According to rev-vdW-DF2, the reaction AlH2(acac)* → AlH2* + acac* on Al/Cu-terminated θ-CuAl2(101) (acac: acetylacetonate) (remark: DFT didn't follow the whole path) has a Al-O distance in the transition state (breaking bond) of 1.95 Å, a magnitude of the transition state's imaginary frequency (rigid slab) of 121 cm-1, a net Bader charge on the adsorbate in the transition state of -0.74 e and a zero-point correction to the forward barrier of -0.04 eV.